Simulation summary

Task: estimate the DFT-r2SCAN result for the Ti₃Ru₄Si (110) surface (#229).
Answer: E_surf 2.66 J/m²

Q: What does r²SCAN+rVV10 give for a (11̄0) slab of (C₄H₄N₂)(C₂I₂) (#2)?
A: The E_surf is 0.11 J/m².

Task: estimate the r²SCAN+rVV10 result for the rhombohedral lanthanum tungsten nitride (123̄2) surface.
Answer: E_surf 1.81 J/m²

Task: estimate the r²SCAN+rVV10 result for the CuCdGaS₃ (110) surface (#20).
Answer: E_surf 0.66 J/m²